Crystal; Symmetry; System; Theory; Remark; Result
a bilayer of PtSSe (Se-Pt-S from the bottom) on PtS2 in AbC CbA stacking; -; sites lettered from the bottom, anions in capitals, strained to a common lattice; rev-vdW-DF2; not checked against measurements; potential step (top vacuum minus bottom vacuum) -612.6 mV
the aqueous cleavage of the Hf-O bond of Hf(OH)3-OZr(OH)3 (a cluster model of doped or mixed HfO2) by HF2⁻; -; 3 further explicit waters, etchant at 1 mol/L, a path on which the metal first binds the new group; ωB97M-V/SMD//B3LYP-D4; "this method missed its lab check; the metal has fewer neighbors than in many solids, so may react far more easily than its film; the metal may hold too few waters; ωB97M-V's barriers on metals are below measured ones; forms with a further bridge, which can be much lower, were left out"; log10 of the Eyring rate constant per bond (s⁻¹) at 25 °C and 1 M etchant 3.2
isolated Mo adatom on Zn(0001) at an A step (square microfacet); -; -; transition-state theory on RPBE; "the same calculation in r2SCAN+rVV10 missed its lab check on barriers; the adatom is metastable, as it's lower once it enters or rearranges the surface; the adatom is partly embedded, or the surface buckles under it; probably depends on the cell's size; functionals disagree on its spin; the prefactor is assumed, and may be tenfold off"; "rate constant k(25 °C) per path for hops along the step's lower edge 0.012 s⁻¹; rate constant k(100 °C) per path for hops along the step's lower edge 13 s⁻¹; rate constant k(250 °C) per path for hops along the step's lower edge 44000 s⁻¹; rate constant k(400 °C) per path for hops along the step's lower edge 4.2e+06 s⁻¹"
Cl-modified W(110) (14.2 Cl nm⁻² added to the bare surface); -; recoil ejection of Cl from the surface, topmost Cl, bonded to 1 surface W atom, initial velocity along the outward normal, 0.85 nm² supercell, T = 0 K; RPBE on r2SCAN geometries; the same calculation in r2SCAN missed its lab check on differences between elements' cohesive energies; single-point removal energy of neutral Cl with no geometry optimization 3.79 eV
OH-terminated α-cristobalite SiO₂(101) with 4.9 single Si-OH groups per nm²; -; "band of the bend of CH bonded to two C and Hf (the 4th highest in wavenumber of 5 such; 2 modes per cell) at the reacting site after the step O-Hf(C5H5)(NMe2)(OH)* + H2O → O-Hf(C5H5)(OH)2* + HNMe2 (earlier: HfCp(NMe2)3 binds at O-H and loses NMe2 as HNMe2, then H2O replaces the grafted group's NMe2 with OH, releasing HNMe2), supercell cross-section 1.6 nm²"; rev-vdW-DF2; "not checked against measurements; the product may have lower forms"; surface-normal component of the infrared intensity per cell 0.3 km/mol
monoclinic HfO2; P21/c; Zr on Hf's site next to interstitial F, charge -1; r2SCAN meta-GGA; such values missed their lab check; "ΔEB(O 1s) w.r.t. perfect bulk (initial-state approx., 1 atom, 1.8 Å from defect center) -0.53 eV; ΔEB(O 1s) w.r.t. perfect bulk (initial-state approx., 1 atom, 1.9 Å from defect center) -0.28 eV; ΔEB(O 1s) w.r.t. perfect bulk (initial-state approx., 1 atom, 2.4 Å from defect center) -0.15 eV; ΔEB(O 1s) w.r.t. perfect bulk (initial-state approx., 1 atom, 2.6 Å from defect center) -0.10 eV; ΔEB(O 1s) w.r.t. perfect bulk (initial-state approx., 1 atom, 2.9 Å from defect center) -0.24 eV; oxygen 1s initial-state core-level shift (CLS) in binding energy with respect to the pristine crystal, for the one atom with the lower value among 2 inequivalent types 3.0 Å from the center of the defect -0.43 eV"
Ge on Si's site near the interface of pseudomorphic Si0.75Ge0.25 on Si(001); -; 3.4 Å into the Si from interface 1, at a site bonded to 4 Si, Fermi level at the VBM of Si0.75Ge0.25, against Ge and Si; HSE06 hybrid DFT; "one site in one model; not checked against measurements"; formation energy (q = 0) 0.04 eV
bare Pt(111) substrate; -; ordered monolayer of the alkyne C10H18 (R-C≡CH → RCC* + ½ H2, R = octyl), 4.28 molecules per square nanometre, with 2 in the computational cell; rev-vdW-DF2; -; "number of tail bonds in the gauche conformation 0 per cell; average number of bonds formed with the substrate 4 per molecule; mean C_ads–Pt_surf bond length 2.08 Å"
Ru; P6₃/mmc; Si_Ru-H_i pair, separated by 2.14 Å, 4 host atoms adjacent to both, 5 Ru around H, 96-site supercell; PBEsol on rescaled r2SCAN geometries; not checked against measurements; binding energy of the complex (positive if association is favoured) -0.225 eV
amorphous In-Zn mixed oxide with a molar In-to-Zn ratio of 5:1; -; "O atom (bonded to 4 In; 3.56 Å from the defect) at an O vacancy holding two H (charge +2; as one H on metal and a hydroxyl; the missing O was bonded to 3 In; nearest metals In at 1.9 Å, In at 2.2 Å, In at 2.7 Å, In at 3.1 Å and In at 3.3 Å)"; LAK on r2SCAN geometries; "such values missed their lab check; a learned potential made the glass"; ¹⁷O QCC (C_Q) 1.77 MHz
gas-phase dissociative ionization e⁻ + BMe3(PMe3) → BMe2(PMe3)⁺ + CH3 + 2 e⁻; -; -; PBE0-D3(BJ)//ωB97X-D3(BJ); not checked against measurements; Eth (thermochemical, 0 K) 8.31 eV
α-Al2O3; R-3c; Nb on Al's site, charge -1, spin 3/2, about C3 symmetry, nucleus: O with 4 Al at 1.85 to 2.00 Å, 3.23 Å from the atom with the most spin, mean of 3 alike; PBEsol on HSE06 geometries; -; "¹⁷O hyperfine coupling (Axx + Ayy + Azz)/3 -1.54 MHz; electron–nuclear dipolar coupling constant T for ¹⁷O (A∥ = A_iso + 2T) -0.47 MHz; ¹⁷O quadrupolar coupling constant CQ 2.13 MHz; spin-up minus spin-down electron count in the atom's Voronoi cell 0.015 electrons"
bare Co(0001); -; C atom (bonded to H, 2 C and Pt) of intact adsorbed Pt(MeCp)Me3, coverage 1.19 per nm²; PBEsol ΔSCF on r2SCAN+rVV10 geometries; "not checked against measurements; at best metastable, as a reacted form is lower"; core-level C 1s binding-energy shift (relative to C bonded to H, 2 C and Pt in gaseous Pt(MeCp)Me3, 1.43, 1.43 and 2.33 Å from its heavy neighbours, after adding the adsorbate-free surface's work function) -0.17 eV
protolysis reaction RuCl₄(g) + (CH₃)₂NNH₂(g) → Ru(CH₃N(CH₃)NH)Cl₃(g) + HCl(g); -; -; transition-state theory with Eckart tunneling on PBE0-D3(BJ)//ωB97X-D3(BJ); "the same calculation in ωB97M-V missed its lab check on rates; in ωB97M-V at 300 °C it's limited by collisions, so only an upper bound; a ground state's spin is unsure; overstated, as the saddle lies below the reactants"; "log10 k at 100 °C (high-pressure limit, k in cm³ molecule⁻¹ s⁻¹) -9.5; log10 k at 200 °C (high-pressure limit, k in cm³ molecule⁻¹ s⁻¹) -9.5; log10 k at 300 °C (high-pressure limit, k in cm³ molecule⁻¹ s⁻¹) -9.9; log10 k at 400 °C (high-pressure limit, k in cm³ molecule⁻¹ s⁻¹) -10.5"
gas-phase reaction of the iridium amidinate complex Ir(Me-amd)(CO)₂ with atomic chlorine to form Ir(CH₃NC(CH₃)NCH₂)(CO)₂ and HCl; -; Me-amd: N,N'-dimethylacetamidinate; ωB97M-V//ωB97X-D3(BJ); this method missed its lab check on activation energies; enthalpy of activation at 298 K (doublet pathway, from separated reactants) -46.7 kJ mol⁻¹
gas-phase protolysis Ni(tmeda)ClF + HF → Ni(tmeda)F2 + HCl; -; tmeda: tetramethylethylenediamine; r2SCAN-D4//ωB97X-D3(BJ); the same calculation in ωB97M-V missed its lab check on transition metals' reaction enthalpies; ΔrH(298 K) 57.7 kJ mol⁻¹